crystal; system; theory; remark; result
clean copper (111) surface; "reaction Ru(EtCp)2 → C14H17Ru* + H* (by C-H scission; Ru(EtCp)2 = bis(ethylcyclopentadienyl)ruthenium) at a full inhibitor layer of methanethiol (bound by MeSH → CH3S* + ½ H2; 6.1 per nm²), supercell area of 1.48 nm²"; r2SCAN+rVV10; "not checked against measurements; a surface atom is drawn up, over an unknown barrier"; reaction energy (from the separated reactants to the adsorbed products) 0.83 eV
EtSH adsorbed on Si(111), with one H on each top Si atom; adsorbed without dissociation, 0.87/nm²; HSE06-D3//r2SCAN+rVV10; not checked against measurements; adsorption energy (negative if bound) -0.34 eV